DFT results

Task: estimate the r2SCAN+rVV10 on rev-vdW-DF2 geometries result for an ordered monolayer of the phosphonic acid C11H25O4P (R-PO(OH)2 → RPO3H* + ½ H2, R = 11-hydroxyundecyl) on bare Co(0001) surface (1-molecule cell, 3.81 molecules/nm²) (remark: not checked against measurements; uncertain by about 0.2 μB).
Answer: change in spin moment of the ferromagnetic slab upon adsorption 0.4 μB per molecule